First-principles data

* quartz (SiO2) [P3221], H at an interstitial site (H_i), charge -1, C1 symmetry, local vibrational mode: the 3rd highest of 3, in a phonon gap: HSE06 at r2SCAN's lattice (remark: its lab check passed, but had no case like this) harmonic vibrational wavenumber 1004 cm⁻¹
* amorphous In-Ga-Zn oxide (In:Ga:Zn = 1:1:2), O atom (neighbours Zn at 1.97 Å (which has 4 O), Zn at 2.06 Å (4 O), In at 2.16 Å (6 O), In at 2.26 Å (6 O); 3.02 Å from the defect) at an O vacancy (charge +1; the missing O was bonded to 2 In and 2 Zn; nearest metals Zn at 1.7 Å, In at 2.3 Å, In at 2.8 Å, Zn at 3.1 Å and Ga at 3.1 Å): LAK on r2SCAN geometries (remark: not checked against measurements; a learned potential made the glass; it may ionize in a larger cell; this form is never the stable one in HSE06) ¹⁷O isotropic hyperfine coupling constant -70.3 MHz, smallest-magnitude principal value of the ¹⁷O hyperfine tensor -61.7 MHz, intermediate-magnitude principal value of the ¹⁷O hyperfine tensor -62.1 MHz, ¹⁷O hyperfine tensor eigenvalue of greatest magnitude -87.3 MHz
* Gd/F co-substituted polar orthorhombic ZrO2, Gd at 6.25% of the cation sublattice and F at 3.12% of the anion sublattice, stress-free, Zr30Gd2O62F2 SQS supercell, one configuration: PBEsol mean strain-clamped static permittivity, electronic plus ionic 26.0, long-axis (a) static dielectric constant, strain-clamped 22.0, static dielectric constant along b at fixed strain 28.2, static dielectric constant parallel to the polarization axis c at constant strain 27.7
* near-interface As dangling bond back-bonded to one Al, one Ga and one In in Al2O3/As-terminated In0.5Ga0.5As(001), 1.1 Å into the In0.5Ga0.5As from interface 1, the upper As-terminated (001) face of In0.5Ga0.5As against Al2O3, total charge 0, reaction: As• + H2 → As-H + H: r2SCAN+rVV10 + transition-state theory with a kT/h prefactor (remark: one path at one site in one model; the released atom ends up bonded, not free; not checked against measurements) log10 kf (kf in s⁻¹, ZPE-corrected) at 125 °C 6.1, log10 kf (kf in s⁻¹, ZPE-corrected) at 400 °C 9.1, log10 of the reverse-reaction rate per second with zero-point vibrational energy correction, 125 °C 2.1, log10 of the reverse-reaction rate per second with zero-point vibrational energy correction, 400 °C 6.7
* isolated system of one neutral argon atom and one neutral calcium atom, different orbitals for different spins, lowest state found: scalar-relativistic PBE0 (remark: unlike r2SCAN's) N↑ − N↓ at 0.25 Å separation 0.00
* reaction TiOI(g) + e⁻ → TiO⁺(g) + I⁻(g) + e⁻: PBE0-D3(BJ)//ωB97X-D3(BJ) (remark: not checked against measurements) thermochemical reaction threshold ΔE(0 K) 7.23 eV
* wurtzite Al0.67Sc0.33N with B on 16.7% of the cation sites, (0001) film at -1% biaxial strain, one quasi-random Al24Sc16B8N48 cell: PBEsol (remark: the same calculation in r2SCAN+rVV10 missed its lab check) square of the thickness-mode electromechanical coupling factor kt 14.6 %
* the reaction CHCHCCH* → CHCCHC* + H* on Ir(211): rev-vdW-DF2 length of the breaking C-H bond in the transition state 1.57 Å, magnitude of the TS imaginary frequency with the slab atoms held fixed 940 cm⁻¹, transition-state net Bader charge of the adsorbate -0.66 e, zero-point energy correction to the forward activation energy -0.16 eV
* amorphous Si3N4 with surface densities of 4.3 NH2 and 4.3 NH per nm², reaction [CHO2]* + Hf(NMe2)4 → NMe2* + [CHO2]Hf(NMe2)3 (Hf(NMe2)4 = tetrakis(dimethylamido)hafnium) at a full inhibitor layer of HCOOH (bound by HCOOH + NH2* → CHO2* + NH3; 4.3 per nm²), less one molecule per cell,, surface cell area 1.16 nm², p = 10 Pa: transition-state theory on ωB97M-V//r2SCAN+rVV10 (remark: not checked against measurements; an unconfirmed saddle; its edge-sharing tetrahedra may be unusually reactive; one patch of a glass that a learned potential made; the slab has a lower form; with estimated vibrations) log10 of the surface reaction rate constant relative to the adsorbed state, k in s⁻¹, T = 250 °C 4.2
* freestanding (101)-oriented nonpolar Pbcn ZrO2 thin film with a thickness of 3 cation layers, clean slab, indexed to a 5.0 × 5.6 × 5.2 Å bulk cell: one-shot HSE06 on r2SCAN+rVV10 orbitals and geometries (remark: not checked against measurements; the Pbcn crystal isn't quite a minimum; the film left that phase as it relaxed, and what it became depends on the search) slab energy in excess of the bulk crystal divided by the total area of both surfaces 1.134 J m⁻², ΔE_tot w.r.t. the bulk P21/c phase 1065.3 meV per cation
* dissociative electron capture by gaseous NbBr2 to give NbBr⁻ and atomic bromine: PBE0-D3(BJ)//ωB97X-D3(BJ) (remark: not checked against measurements; a ground state's spin is unsure) thermochemical reaction threshold ΔE(0 K) 3.08 eV
* uncovered (0001) face of cobalt, Mo atom (in Cl2MoO; bonded to O and 2 Cl, and to 2 Co of the surface) of reacted MoOCl4 (split into Cl2MoO (on Co) and 2 × Cl (on Co)), adsorbed at an areal density of 1.19/nm²: RPBE ΔSCF on r2SCAN+rVV10 geometries (remark: its lab check passed, but had no case like this; its calibration, in a metal, may not carry over; other products may be lower; about the mean of a spin-split line; less sure for a transition metal in a compound) binding energy Eb of the molybdenum 3d5/2 level with respect to the Fermi energy after calibration to one experimental line 228.81 eV
* SiH2I2 adsorbed on Si-terminated PtSi(011) (axes b < a < c) precovered with 3.8 CH2CHCH2 per nm², 1.58 nm² of surface per periodic cell: rev-vdW-DF2 (remark: this method missed its lab check on clean surfaces; it binds differently on the clean surface) change in adsorbate binding energy from the clean surface (positive = weakened, negative = strengthened) 0.06 eV
* gaseous SCl3, name: sulfur trichloride: PBE0-D3(BJ)//ωB97X-D3(BJ) (remark: this method's mean absolute error is over its lab check's limit) adiabatic electron affinity 3.74 eV
* the gas-phase dissociative ionization e⁻ + SiCl2(OMe2) → SiCl(OMe2) + Cl⁺ + 2 e⁻: ωB97M-V//ωB97X-D3(BJ) (remark: not checked against measurements) thermochemical reaction threshold ΔE(0 K) 17.52 eV
* a bilayer of WSSe (S-W-Se from the bottom) on MoSe2 in AbA CbC stacking, sites lettered from the bottom, anions in capitals, strained to a common lattice: LDA (remark: not checked against measurements) relative stacking energy (AbA BaB set to zero) 27.21 meV per unit cell, interlayer spacing d (between the facing atomic planes) 3.077 Å, ΔV (top vacuum − bottom vacuum) 613.6 mV, interlayer C-mode frequency (rigid-layer approximation) 13.0 cm⁻¹, interlayer breathing mode of rigid layers 24.6 cm⁻¹